{"compound": "monoclinic NbO14TaY6", "space_group": "C2", "method": "DFT-r2SCAN", "incompressibility [GPa]": 147}
{"compound": "monoclinic NTaV2", "space_group": "C2/m", "method": "PET-OMat-S (machine-learned potential)", "incompressibility [GPa]": 227}
{"compound": "rhombohedral Ca3In3MgSr", "space_group": "R3m", "method": "DFT-r2SCAN", "incompressibility [GPa]": 33}
{"compound": "cubic Ag3Cu9Ti4", "space_group": "Pm-3m", "method": "EAM (force field)", "incompressibility [GPa]": 107}
{"compound": "RuIr3Co", "space_group": "C2/m", "method": "SevenNet-0 (machine-learned potential)", "incompressibility [GPa]": 325}
{"compound": "orthorhombic Ag2Ge3HgYb3", "space_group": "Amm2", "method": "MACE-MPA-0 (machine-learned potential)", "incompressibility [GPa]": 58}
{"compound": "orthorhombic Ga4PdPtSc2", "space_group": "Amm2", "method": "DFT-PBEsol", "incompressibility [GPa]": 126}
{"compound": "V4Co5", "space_group": "I4/mmm", "method": "SevenNet-0 (machine-learned potential)", "incompressibility [GPa]": 196}
{"compound": "tetragonal Cu4YZn2", "space_group": "I4/mmm", "method": "DFT-PBEsol", "incompressibility [GPa]": 118}
{"compound": "cubic AgBiSr", "space_group": "F-43m", "method": "SevenNet-l3i5 (machine-learned potential)", "incompressibility [GPa]": 42}
{"compound": "orthorhombic NiB (nickel monoboride)", "space_group": "Pnma", "method": "DFT-r2SCAN", "incompressibility [GPa]": 275}
{"compound": "tetragonal RbMnCl3 (rubidium manganese trichloride)", "space_group": "P4/mbm", "method": "PET-OMat-S (machine-learned potential)", "remark": "not the ground state", "incompressibility [GPa]": 32}
{"compound": "cubic Al2CV3", "space_group": "P4_132", "method": "PET-MAD-S 1.6 (machine-learned potential)", "incompressibility [GPa]": 174}
{"compound": "Ni3Ag6InSb", "space_group": "Cm", "method": "PET-OMat-S (machine-learned potential)", "incompressibility [GPa]": 103}
{"compound": "Cr2AsPS8", "space_group": "Cm", "method": "r2SCAN+rVV10", "incompressibility [GPa]": 32}
{"compound": "KLiTlSb", "space_group": "R3m", "method": "PET-OMAD-S (machine-learned potential)", "incompressibility [GPa]": 19}
{"compound": "tetragonal Al2GeSe", "space_group": "I-42d", "method": "DFT-PBEsol", "incompressibility [GPa]": 60}
{"compound": "triclinic AgCuGa2SeTe3", "space_group": "P1", "method": "SevenNet-0 (machine-learned potential)", "incompressibility [GPa]": 44}
{"compound": "Hf4FePt", "space_group": "P4/mcc", "method": "DFT-PBEsol", "incompressibility [GPa]": 147}
{"compound": "orthorhombic Ag2HfZr", "space_group": "Cmm2", "method": "DFT-r2SCAN", "incompressibility [GPa]": 121}
{"compound": "rocksalt yttrium bismuthide", "method": "PET-OMat-S (machine-learned potential)", "incompressibility [GPa]": 51}
{"compound": "monoclinic BiCuO2", "space_group": "C2/m", "method": "MACE-MPA-0 (machine-learned potential)", "incompressibility [GPa]": 50}
{"compound": "orthorhombic Li5Sc3", "space_group": "Cmmm", "method": "DFT-r2SCAN", "incompressibility [GPa]": 28}
{"compound": "Mg2La2BiSbO", "space_group": "Cmcm", "method": "MACE-MPA-0 (machine-learned potential)", "incompressibility [GPa]": 57}